DFT results

PBEsol gives an atomically thin sheet of ZnBi₂Se₄ an ionization potential (IP) of 5.52 eV.
LAK predicts that a film with its surfaces parallel to the (110) planes of boron phosphide (~10 Å thick) has an ionization potential (IP) of 5.90 eV.
LDA gives the (11-20) facet of YSc₂AlN₄ (R3m) (4.8 Å thick) an ionization potential (IP) of 3.88 eV.
PBEsol gives the (11-20) facet of SnSi₂Ge₃ (P3m1) (H-capped slab of thickness 6.1 Å) an ionization potential (IP) of 4.67 eV.
PBEsol predicts that an atomically thin sheet of ordered Sn₀.₇₅Si₀.₂₅S₂ has an ionization potential (IP) of 6.57 eV.
HSE06 predicts that an atomically thin sheet of SnGeSb₄Te₈ has an ionization potential (IP) of 4.82 eV.
PBEsol gives the (100) facet of ordered Mg₀.₂Hg₀.₈Te (I-4m2) (6.9 Å thick) an ionization potential (IP) of 4.90 eV.
SCAN gives the (010) facet of Ge₄Si₃C (Cm) (3.8 Å thick) an ionization potential (IP) of 5.14 eV.
PBE predicts that the (100) facet of ordered Sn₀.₅Si₀.₅O₂ (P2₁) (9.3 Å thick) has an ionization potential (IP) of 8.11 eV.
r2SCAN predicts that the (010) facet of Al₂AsN (Cm) (5.4 Å thick) has an ionization potential (IP) of 4.89 eV.
PBEsol predicts that the (110) facet of HP3-silicon disulfide (8.0 Å thick) has an ionization potential (IP) of 6.76 eV.
PBE+D3(BJ) predicts that an atomically thin sheet of InSbSeTe₂ (R3m) (2 layers thick) (remark: doubtful) has an ionization potential (IP) of 4.33 eV.